Q: What does r²SCAN+SOC give for trigonal C2 Mo1 Si1 (space group P3m1) (under biaxial strain of +3% in the (10-10) plane, other dimensions fixed)?
A: The mean Fermi velocity is 3.510 10⁵ m/s, the energy relative to the unstrained cell is 33.19 meV/atom and the mean in-plane stress, positive in tension is 14.29 GPa.

Task: estimate the DFT (PBEsol) result for GaAl (space group C2/m) (+3% biaxial strain in the (001) plane).
Answer: mean Fermi velocity 13.27 10⁵ m/s, energy relative to the unstrained cell 10.70 meV/atom and mean in-plane stress, positive in tension 2.839 GPa

Task: estimate the DFT (PBE) result for BaGe (space group Cmcm) (-1% uniaxial strain along [001]) (remark: doubtful).
Answer: mean Fermi velocity 2.936 10⁵ m/s

Task: estimate the r2SCAN meta-GGA result for trigonal B1 Ga1 N1 Sb1 (space group P3m1) (remark: doubtful).
Answer: mean Fermi velocity 9.453 10⁵ m/s

Q: What does revTPSS give for orthorhombic Ir1 Ru3 (space group Pmm2) (under biaxial strain of +4.5% in the (001) plane, other dimensions fixed) (remark: doubtful)?
A: The mean Fermi velocity is 4.719 10⁵ m/s.

Task: estimate the vdW-DF-cx result for orthorhombic Fe1 Mn1 Ni1 (space group Imm2) (remark: doubtful).
Answer: mean Fermi velocity 2.202 10⁵ m/s

Task: estimate the WC+SOC result for L10 NiCu.
Answer: mean Fermi velocity 2.521 10⁵ m/s

Task: estimate the DFT (PBEsol) result for CsCl-type GdMg.
Answer: mean Fermi velocity 2.700 10⁵ m/s and largest spin moment on one atom 6.961 μB

Q: What does DFT (PBEsol) give for trigonal Ag3 In1 (space group P-3m1) (+2.4% biaxial strain parallel to (0001)) (remark: doubtful)?
A: The mean Fermi velocity is 10.92 10⁵ m/s and the energy relative to the unstrained cell is 9.847 meV/atom.

Task: estimate the r2SCAN meta-GGA result for AgPtAu2 (space group P-6m2) (remark: doubtful).
Answer: mean Fermi velocity 9.647 10⁵ m/s

Q: What does rSCAN give for orthorhombic Au1 Ga1 (space group Cmmm) (remark: doubtful)?
A: The mean Fermi velocity is 12.03 10⁵ m/s.

Q: What does DFT (PBEsol) give for orthorhombic Ge2 Si1 Sn1 (space group Pmm2)?
A: The mean Fermi velocity is 10.38 10⁵ m/s.

Task: estimate the DFT (PBE) result for L12 Pt3Zn (space group Pm-3m) (uniaxial strain ∥ [001]: +1%) (remark: doubtful).
Answer: mean Fermi velocity 4.074 10⁵ m/s

Task: estimate the DFT-LDA result for rhombohedral Ga1 In1 N1 Sb1 (space group R3m) (remark: doubtful).
Answer: mean Fermi velocity 10.05 10⁵ m/s

Task: estimate the DFT-LDA result for WC-type hafnium nitride (remark: doubtful).
Answer: mean Fermi velocity 3.502 10⁵ m/s

Task: estimate the r2SCAN meta-GGA result for trigonal Bi2 Hg1 Pb1 (space group P3m1) (remark: doubtful).
Answer: mean Fermi velocity 4.046 10⁵ m/s